Computed values

compound, symmetry, system, theory, work function [eV]
Ti3Ni4As4, Immm, (100) facet, r2SCAN, 4.4